Simulation summary

crystal; space group; case; method; remark; result
Ge dangling bond backed by two Si and one Ge near the interface of SiO2 on relaxed Si0.5Ge0.5(001); -; 0.9 Å into the Si0.5Ge0.5 from interface 1, total charge 0, reaction: Ge• + HF → Ge-F + H; HISS; "one path at one site in one model; the released atom ends up bonded, not free; not checked against measurements"; forward barrier 1.53 eV
a-InGaO (In:Ga = 1:1); -; O atom (neighbours Ga at 1.84 Å (which has 4 O), Ga at 1.86 Å (4 O), In at 2.17 Å (5 O)), defect-free, quenched sample 3; r2SCAN ΔSCF; "not checked against measurements; a learned potential made the glass"; core-level O 1s binding-energy shift (relative to its element's mean in the defect-free film) 0.17 eV
2H-WS2; -; Na_W center; r2SCAN+rVV10 with HSE06 band edges; a charge may not be stable; lowest stable charge -3 e
(21-30) 180° domain wall in wurtzite SiC; -; an IDB* with a kink every 2½ cells, whose step moves those kinks, at -4% biaxial strain across the polar axis; r2SCAN+rVV10; this method missed its lab check; expansion across the wall 2 pm
gaseous InCl2(OCH2CF3); -; name: dichloro(2,2,2-trifluoroethoxo)indium; ωB97X-D3(BJ); -; "shortest In-Cl distance (center to ligand) 2.280 Å; longest In-Cl distance (center to ligand) 2.294 Å; In-O distance 1.989 Å; Cl-In-Cl angle 123 degrees; smallest Cl-In-O angle 117 degrees; largest Cl-In-O angle 120 degrees"
Si2N2O; Cmc21; Al on Si's site next to a vacancy of N, charge +1, spin 1/2, about C1 symmetry; PBEsol on HSE06 geometries; "this charge is never the stable one; not fully relaxed"; "net spin on all the Al atoms 0.02 electrons; net spin on all the N atoms 0.27 electrons; net spin on all the O atoms 0.10 electrons; net spin on all the Si atoms 0.61 electrons"
the reactant complex of the gas-phase ligand exchange Ga(CH3)3 + AlI3 → Ga(CH3)2I + Al(CH3)I2; -; singlet; ωB97X-D3(BJ); -; "Al-C distance (bond that the reaction forms) 2.25 Å; Al-C Mayer bond order (bond that the reaction forms) 0.54"
amorphous multicomponent oxide with In, Ga and Zn cations in a mole ratio of 2:1:2; -; Zn atom (bonded to 4 O at 1.82 to 2.32 Å), defect-free, quenched sample 2; r²SCAN; "such values missed their lab check; a learned potential made the glass"; "quadrupole coupling C_Q of ⁶⁷Zn -38.8 MHz; field-gradient asymmetry η 0.75"